Relaxed structures from a DFT study of interstitial Zn at the perfect 60° dislocation in Si (Fd-3m)

They can include metastable forms and reference structures, such as a clean host or a free molecule. Learned potentials proposed many of the starting structures, and made any amorphous part.

The defect in the dipole's cell (Si576Zn, charge +2), relaxed in r2SCAN:
577
Lattice="18.2425 -18.9558 -1.0481 21.6862 18.9558 0.6063 0 0 15.3992" pbc="T T T"
Si 23.81 -0.408 -0.178
Si 25.947 0.437 -0.191
Si 17.626 -2.759 -0.065
Si 19.823 -16.2 0.011
Si 22.107 -15.401 0.022
Si 20.048 -6.723 0.049
Si 22.261 -5.928 0.049
Si 15.473 -3.595 0.002
Si 22.101 -3.562 -0.034
Si 24.311 -2.743 -0.012
Si 15.477 -15.435 0.062
Si 15.635 -13.083 0.134
Si 22.274 -13.033 0.072
Si 17.841 -12.252 0.087
Si 24.548 -12.27 0.113
Si 17.89 -9.891 0.106
Si 24.594 -9.875 0.11
Si 20.101 -9.087 0.081
Si 13.499 -6.832 0.143
Si 26.844 -6.651 0.125
Si 15.642 -5.948 0.082
Si 29.095 -3.315 0.144
Si 11.299 -3.172 0.14
Si 13.54 -9.15 0.172
Si 26.851 -9.077 0.17
Si 29.099 -5.767 0.19
Si 11.34 -9.881 0.342
Si 10.893 -0.924 0.328
Si 31.538 -2.639 0.351
Si 32.234 -0.331 0.445
Si 9.13 -6.138 0.478
Si 38.808 -0.427 0.52
Si 34.508 0.394 0.52
Si 6.914 -6.782 0.605
Si 9.146 -3.854 0.593
Si 34.945 2.73 0.727
Si 4.996 -2.743 0.757
Si 30.794 3.841 0.886
Si 33.024 6.77 0.876
Si 5.436 -0.407 0.969
Si 7.71 0.314 1.038
Si 1.151 0.411 0.976
Si 30.809 6.125 1
Si 8.399 2.623 1.134
Si 28.597 9.869 1.137
Si 29.051 0.908 1.161
Si 28.64 3.157 1.326
Si 10.842 3.292 1.343
Si 10.841 5.744 1.298
Si 26.434 6.82 1.325
Si 13.088 9.054 1.32
Si 26.396 9.138 1.303
Si 24.303 13.07 1.346
Si 17.674 5.913 1.434
Si 24.292 5.935 1.393
Si 13.095 6.631 1.364
Si 19.887 6.709 1.431
Si 19.835 9.074 1.401
Si 15.343 9.86 1.375
Si 22.046 9.879 1.374
Si 22.097 12.24 1.395
Si 15.391 12.255 1.372
Si 17.666 13.018 1.414
Si 24.464 15.422 1.422
Si 15.621 2.727 1.497
Si 22.305 2.745 1.542
Si 17.831 3.546 1.516
Si 24.457 3.582 1.471
Si 17.838 15.386 1.467
Si 20.122 16.186 1.477
Si 13.975 -0.452 1.673
Si 20.529 -0.414 1.728
Si 27.182 -0.3 1.747
Si 16.115 0.39 1.663
Si 22.706 0.402 1.735
Si 18.754 -15.401 1.944
Si 18.752 -3.567 1.878
Si 25.542 -3.501 1.945
Si 14.375 -2.802 1.92
Si 20.939 -2.761 1.868
Si 16.518 -16.239 1.969
Si 18.929 -13.039 2.003
Si 21.167 -12.238 1.997
Si 21.22 -9.869 2.007
Si 16.796 -9.098 2.035
Si 23.458 -9.081 2.024
Si 16.737 -6.743 2.009
Si 23.42 -6.701 1.986
Si 18.923 -5.929 1.966
Si 25.656 -5.886 2.026
Si 12.361 -3.905 2.046
Si 27.784 -2.613 2.002
Si 14.574 -12.263 2.065
Si 14.611 -9.925 2.095
Si 27.974 -9.922 2.114
Si 30.23 -6.624 2.141
Si 12.437 -6.186 2.119
Si 32.519 -5.884 2.245
Si 10.237 -9.16 2.303
Si 32.641 -3.498 2.284
Si 34.988 -2.765 2.348
Si 31.173 0.706 2.268
Si 10.23 -6.862 2.366
Si 35.503 -0.434 2.442
Si 8.13 -2.946 2.549
Si 37.771 0.378 2.455
Si 5.867 -5.962 2.551
Si 5.944 -3.636 2.654
Si 33.952 3.613 2.666
Si 10.847 -0.892 2.774
Si 31.749 2.934 2.755
Si 34.055 5.943 2.774
Si 2.194 -0.396 2.903
Si 4.48 0.407 2.938
Si 8.57 -0.664 2.959
Si 4.953 2.745 2.997
Si 29.715 6.83 2.971
Si 29.697 9.131 3.035
Si 7.299 3.468 3.061
Si 7.42 5.858 3.095
Si 27.544 6.058 3.233
Si 9.709 6.6 3.199
Si 11.963 9.899 3.225
Si 25.308 9.937 3.221
Si 12.148 2.627 3.323
Si 27.638 3.738 3.345
Si 14.285 5.876 3.309
Si 16.52 6.691 3.346
Si 23.188 6.731 3.315
Si 16.481 9.071 3.31
Si 23.134 9.086 3.293
Si 18.72 9.858 3.326
Si 18.774 12.227 3.337
Si 25.346 12.263 3.259
Si 21.014 13.029 3.331
Si 25.556 2.793 3.411
Si 14.396 3.494 3.386
Si 21.177 3.557 3.447
Si 21.004 5.917 3.363
Si 21.195 15.39 3.393
Si 23.438 16.221 3.374
Si 12.691 0.31 3.502
Si 18.991 2.748 3.463
Si 17.219 -0.421 3.631
Si 19.384 0.4 3.626
Si 23.917 -0.393 3.678
Si 26.084 0.481 3.67
Si 15.484 -3.599 3.847
Si 22.107 -3.554 3.815
Si 17.634 -2.764 3.792
Si 24.325 -2.74 3.839
Si 19.819 -16.197 3.862
Si 15.461 -15.434 3.898
Si 22.101 -15.395 3.871
Si 22.271 -13.028 3.921
Si 17.839 -12.253 3.935
Si 20.102 -9.086 3.929
Si 20.051 -6.719 3.896
Si 15.642 -5.954 3.938
Si 22.265 -5.923 3.897
Si 11.221 -2.992 3.852
Si 15.629 -13.079 3.973
Si 24.545 -12.266 3.96
Si 17.889 -9.891 3.954
Si 24.593 -9.873 3.958
Si 26.849 -9.076 4.018
Si 13.512 -6.872 4.048
Si 26.839 -6.651 3.974
Si 29.09 -5.765 4.036
Si 29.079 -3.314 3.985
Si 13.544 -9.182 4.051
Si 11.338 -9.904 4.197
Si 31.505 -2.645 4.189
Si 32.066 -0.311 4.207
Si 9.139 -6.092 4.316
Si 34.405 0.404 4.329
Si 6.925 -6.756 4.447
Si 9.139 -3.796 4.418
Si 38.803 -0.43 4.372
Si 5.021 -2.744 4.624
Si 34.92 2.73 4.56
Si 33.014 6.744 4.733
Si 1.131 0.417 4.819
Si 30.8 3.788 4.757
Si 5.54 -0.419 4.859
Si 30.8 6.083 4.86
Si 7.881 0.294 4.976
Si 8.434 2.63 4.995
Si 28.601 9.892 4.982
Si 26.422 6.864 5.124
Si 26.393 9.173 5.126
Si 10.857 3.301 5.201
Si 10.847 5.75 5.152
Si 24.293 5.948 5.235
Si 13.098 6.636 5.213
Si 13.088 9.06 5.169
Si 15.344 9.859 5.227
Si 22.047 9.878 5.226
Si 22.099 12.24 5.248
Si 15.392 12.251 5.226
Si 24.31 13.065 5.209
Si 15.61 2.726 5.344
Si 28.705 3.002 5.292
Si 24.449 3.595 5.32
Si 17.671 5.909 5.285
Si 19.886 6.706 5.285
Si 19.835 9.072 5.253
Si 17.666 13.015 5.264
Si 17.836 15.381 5.316
Si 24.48 15.42 5.286
Si 20.118 16.184 5.325
Si 22.302 2.753 5.385
Si 17.827 3.54 5.367
Si 13.841 -0.499 5.496
Si 16.009 0.378 5.498
Si 20.552 -0.412 5.559
Si 22.719 0.41 5.553
Si 18.759 -3.569 5.731
Si 20.946 -2.76 5.719
Si 27.228 -0.327 5.657
Si 16.5 -16.234 5.813
Si 18.744 -15.403 5.794
Si 21.164 -12.241 5.848
Si 23.417 -6.704 5.837
Si 18.932 -5.929 5.817
Si 12.288 -3.737 5.809
Si 25.539 -3.509 5.8
Si 14.377 -2.807 5.758
Si 18.923 -13.042 5.853
Si 14.59 -12.277 5.92
Si 21.217 -9.871 5.857
Si 16.801 -9.096 5.886
Si 23.456 -9.085 5.874
Si 16.747 -6.74 5.86
Si 12.388 -6.061 5.935
Si 25.652 -5.892 5.879
Si 27.785 -2.638 5.862
Si 14.628 -9.95 5.955
Si 27.974 -9.916 5.963
Si 30.227 -6.615 5.99
Si 10.241 -9.144 6.143
Si 32.516 -5.875 6.091
Si 32.637 -3.485 6.124
Si 10.222 -6.842 6.206
Si 34.982 -2.759 6.191
Si 31.356 0.649 6.217
Si 35.451 -0.42 6.259
Si 37.742 0.384 6.29
Si 29.071 0.898 6.328
Si 5.884 -5.957 6.406
Si 8.191 -2.946 6.423
Si 5.988 -3.627 6.518
Si 33.992 3.62 6.527
Si 31.806 2.929 6.623
Si 34.07 5.946 6.629
Si 2.174 -0.392 6.73
Si 4.441 0.419 6.745
Si 4.952 2.751 6.837
Si 29.708 6.847 6.812
Si 8.771 -0.721 6.916
Si 7.299 3.483 6.901
Si 7.419 5.869 6.939
Si 29.702 9.147 6.877
Si 9.708 6.607 7.048
Si 27.571 3.9 7.112
Si 27.499 6.179 7.052
Si 23.141 9.086 7.144
Si 11.962 9.906 7.074
Si 25.326 9.912 7.085
Si 25.364 12.249 7.117
Si 12.151 2.596 7.181
Si 25.555 2.802 7.242
Si 14.393 3.485 7.239
Si 14.282 5.869 7.16
Si 21.013 5.915 7.214
Si 16.516 6.686 7.197
Si 23.198 6.732 7.166
Si 16.479 9.067 7.16
Si 18.717 9.856 7.176
Si 18.77 12.225 7.188
Si 21.009 13.026 7.18
Si 21.187 15.387 7.24
Si 23.423 16.225 7.215
Si 18.994 2.747 7.312
Si 21.182 3.553 7.3
Si 17.218 -0.417 7.445
Si 12.753 0.284 7.425
Si 23.832 -0.396 7.52
Si 19.397 0.399 7.453
Si 25.968 0.464 7.494
Si 17.626 -2.759 7.635
Si 19.822 -16.2 7.708
Si 22.106 -15.401 7.721
Si 20.051 -6.72 7.749
Si 22.264 -5.923 7.75
Si 15.473 -3.596 7.702
Si 22.108 -3.556 7.666
Si 24.32 -2.733 7.689
Si 15.469 -15.436 7.763
Si 15.632 -13.084 7.834
Si 22.274 -13.032 7.771
Si 17.839 -12.252 7.787
Si 24.548 -12.269 7.812
Si 17.89 -9.891 7.806
Si 24.594 -9.874 7.809
Si 20.102 -9.085 7.781
Si 13.499 -6.833 7.843
Si 26.843 -6.649 7.826
Si 15.642 -5.949 7.782
Si 29.093 -3.308 7.845
Si 11.299 -3.172 7.84
Si 13.539 -9.152 7.872
Si 26.851 -9.075 7.87
Si 29.096 -5.761 7.894
Si 11.34 -9.884 8.042
Si 10.893 -0.925 8.029
Si 31.534 -2.645 8.05
Si 32.204 -0.337 8.146
Si 9.13 -6.138 8.178
Si 38.799 -0.425 8.21
Si 34.482 0.393 8.227
Si 6.915 -6.783 8.305
Si 9.146 -3.854 8.293
Si 34.934 2.728 8.428
Si 4.997 -2.743 8.457
Si 30.795 3.832 8.582
Si 33.023 6.766 8.575
Si 5.438 -0.407 8.668
Si 7.711 0.315 8.737
Si 1.147 0.412 8.671
Si 30.808 6.118 8.699
Si 29.027 0.927 8.751
Si 8.4 2.623 8.833
Si 28.597 9.868 8.837
Si 28.634 3.165 9.018
Si 10.842 3.293 9.042
Si 10.841 5.745 8.997
Si 26.438 6.817 9.032
Si 13.086 9.059 9.017
Si 26.398 9.135 9.007
Si 24.304 13.069 9.047
Si 17.675 5.912 9.133
Si 24.292 5.938 9.092
Si 13.094 6.634 9.06
Si 19.887 6.708 9.131
Si 19.835 9.073 9.101
Si 15.343 9.86 9.075
Si 22.047 9.878 9.074
Si 22.097 12.239 9.095
Si 15.389 12.255 9.073
Si 17.664 13.02 9.113
Si 24.464 15.421 9.122
Si 15.621 2.727 9.196
Si 22.308 2.747 9.241
Si 17.831 3.546 9.215
Si 24.459 3.587 9.165
Si 17.834 15.389 9.163
Si 20.119 16.187 9.174
Si 13.975 -0.453 9.372
Si 20.535 -0.412 9.425
Si 16.115 0.39 9.362
Si 22.714 0.404 9.431
Si 27.198 -0.293 9.457
Si 18.754 -15.4 9.642
Si 18.753 -3.566 9.577
Si 25.547 -3.498 9.647
Si 14.375 -2.803 9.619
Si 20.941 -2.76 9.568
Si 16.519 -16.237 9.666
Si 18.929 -13.038 9.702
Si 21.168 -12.238 9.696
Si 21.221 -9.868 9.706
Si 16.795 -9.099 9.735
Si 23.459 -9.08 9.723
Si 16.737 -6.744 9.709
Si 23.423 -6.699 9.687
Si 18.924 -5.928 9.665
Si 25.66 -5.886 9.731
Si 12.361 -3.906 9.746
Si 27.797 -2.615 9.715
Si 14.57 -12.267 9.765
Si 14.61 -9.928 9.794
Si 27.974 -9.923 9.813
Si 30.227 -6.627 9.844
Si 12.436 -6.188 9.819
Si 32.516 -5.886 9.946
Si 10.236 -9.163 10.002
Si 32.643 -3.499 9.982
Si 34.989 -2.761 10.047
Si 31.138 0.693 9.98
Si 10.23 -6.864 10.066
Si 35.508 -0.431 10.137
Si 8.13 -2.946 10.249
Si 37.773 0.38 10.151
Si 5.867 -5.962 10.25
Si 5.944 -3.636 10.354
Si 33.94 3.602 10.37
Si 10.847 -0.892 10.474
Si 31.73 2.924 10.465
Si 34.049 5.935 10.475
Si 2.192 -0.395 10.598
Si 4.479 0.407 10.635
Si 8.57 -0.664 10.659
Si 4.953 2.745 10.695
Si 29.715 6.824 10.671
Si 29.697 9.127 10.735
Si 7.299 3.467 10.76
Si 7.42 5.858 10.794
Si 27.55 6.039 10.938
Si 9.709 6.599 10.899
Si 11.963 9.899 10.923
Si 25.309 9.935 10.924
Si 12.148 2.627 11.022
Si 14.284 5.877 11.007
Si 16.519 6.691 11.045
Si 23.189 6.727 11.017
Si 16.481 9.071 11.009
Si 23.135 9.082 10.994
Si 18.719 9.858 11.025
Si 18.773 12.228 11.035
Si 25.346 12.262 10.96
Si 21.014 13.029 11.029
Si 25.549 2.795 11.11
Si 14.396 3.495 11.085
Si 21.177 3.556 11.147
Si 27.644 3.711 11.055
Si 21.004 5.916 11.063
Si 21.194 15.39 11.09
Si 23.436 16.222 11.071
Si 12.691 0.31 11.201
Si 18.991 2.747 11.162
Si 17.219 -0.421 11.329
Si 19.386 0.4 11.322
Zn 29.216 -0.456 11.429
Si 23.906 -0.394 11.381
Si 26.071 0.488 11.376
Si 15.483 -3.6 11.546
Si 22.107 -3.554 11.514
Si 17.634 -2.764 11.491
Si 24.324 -2.74 11.539
Si 19.819 -16.197 11.559
Si 15.471 -15.426 11.598
Si 22.101 -15.395 11.57
Si 22.27 -13.03 11.62
Si 17.843 -12.25 11.634
Si 20.103 -9.084 11.629
Si 20.051 -6.718 11.595
Si 15.641 -5.955 11.637
Si 22.266 -5.922 11.597
Si 11.22 -2.992 11.552
Si 15.634 -13.074 11.672
Si 24.543 -12.268 11.659
Si 17.891 -9.889 11.654
Si 24.591 -9.877 11.657
Si 26.846 -9.083 11.718
Si 13.512 -6.873 11.747
Si 26.839 -6.663 11.676
Si 29.091 -5.792 11.75
Si 29.085 -3.322 11.689
Si 13.543 -9.183 11.75
Si 11.337 -9.907 11.897
Si 31.515 -2.643 11.89
Si 32.132 -0.304 11.906
Si 9.138 -6.093 12.016
Si 34.461 0.417 12.046
Si 6.924 -6.757 12.146
Si 9.138 -3.796 12.117
Si 38.808 -0.431 12.066
Si 5.02 -2.744 12.323
Si 34.934 2.741 12.263
Si 33.013 6.741 12.433
Si 1.134 0.417 12.515
Si 30.792 3.786 12.466
Si 5.537 -0.419 12.558
Si 30.798 6.082 12.563
Si 7.88 0.294 12.675
Si 8.433 2.629 12.694
Si 28.6 9.89 12.68
Si 26.426 6.853 12.825
Si 26.394 9.165 12.826
Si 10.857 3.3 12.901
Si 10.847 5.749 12.851
Si 24.294 5.94 12.938
Si 13.098 6.635 12.912
Si 13.088 9.059 12.868
Si 15.344 9.858 12.926
Si 22.047 9.878 12.925
Si 22.099 12.24 12.947
Si 15.393 12.251 12.924
Si 24.309 13.066 12.907
Si 15.609 2.726 13.043
Si 28.714 2.967 13.011
Si 24.448 3.585 13.027
Si 17.671 5.908 12.985
Si 19.885 6.705 12.984
Si 19.835 9.072 12.952
Si 17.666 13.014 12.963
Si 17.838 15.381 13.013
Si 24.478 15.421 12.984
Si 20.12 16.184 13.023
Si 22.298 2.75 13.086
Si 17.827 3.54 13.066
Si 13.842 -0.499 13.195
Si 16.01 0.378 13.197
Si 20.544 -0.415 13.259
Si 22.709 0.406 13.253
Si 18.757 -3.57 13.43
Si 20.943 -2.761 13.418
Si 27.249 -0.326 13.371
Si 16.507 -16.235 13.512
Si 18.748 -15.403 13.493
Si 21.165 -12.241 13.548
Si 23.417 -6.706 13.537
Si 18.932 -5.929 13.516
Si 12.288 -3.738 13.508
Si 25.534 -3.515 13.499
Si 14.377 -2.807 13.457
Si 18.925 -13.041 13.553
Si 14.593 -12.275 13.62
Si 21.217 -9.872 13.557
Si 16.802 -9.096 13.585
Si 23.456 -9.087 13.574
Si 16.746 -6.74 13.559
Si 12.388 -6.062 13.634
Si 25.653 -5.897 13.578
Si 27.782 -2.651 13.567
Si 14.629 -9.949 13.654
Si 27.975 -9.919 13.663
Si 30.233 -6.631 13.694
Si 10.239 -9.145 13.842
Si 32.519 -5.875 13.789
Si 32.645 -3.481 13.827
Si 10.221 -6.843 13.905
Si 34.993 -2.759 13.892
Si 31.391 0.65 13.915
Si 35.49 -0.426 13.967
Si 37.766 0.38 13.993
Si 5.884 -5.957 14.105
Si 8.19 -2.946 14.123
Si 29.099 0.871 14.102
Si 5.987 -3.627 14.217
Si 33.999 3.623 14.23
Si 31.811 2.936 14.328
Si 34.072 5.949 14.33
Si 2.172 -0.391 14.429
Si 4.439 0.419 14.445
Si 4.952 2.75 14.536
Si 29.705 6.848 14.513
Si 8.77 -0.721 14.616
Si 7.298 3.482 14.6
Si 7.418 5.868 14.639
Si 29.699 9.147 14.576
Si 9.708 6.605 14.747
Si 27.572 3.88 14.82
Si 27.501 6.164 14.752
Si 23.14 9.085 14.844
Si 11.967 9.897 14.778
Si 25.325 9.912 14.78
Si 25.363 12.25 14.814
Si 12.151 2.596 14.881
Si 14.393 3.485 14.938
Si 14.281 5.869 14.86
Si 21.011 5.915 14.913
Si 16.516 6.686 14.896
Si 23.197 6.73 14.867
Si 16.479 9.066 14.859
Si 18.717 9.856 14.875
Si 18.771 12.225 14.886
Si 21.009 13.027 14.879
Si 21.187 15.388 14.939
Si 23.423 16.226 14.914
Si 18.992 2.747 15.012
Si 25.555 2.786 14.954
Si 21.179 3.553 15
Si 17.216 -0.417 15.145
Si 12.754 0.284 15.124
Si 19.393 0.399 15.154
